## Nb<sub>4</sub>N<sub>5</sub> (space group I4/m)
PBEsol results
B<sub>0</sub>: 295 GPa

## Sc3IrO (space group Cmcm)
r2SCAN results
B<sub>0</sub>: 132 GPa

## Cu17AlP9 (space group I-4m2)
r2SCAN results
B<sub>0</sub>: 121 GPa

## K<sub>2</sub>ZnZrS<sub>4</sub> (space group Cm)
r2SCAN results
B<sub>0</sub>: 45 GPa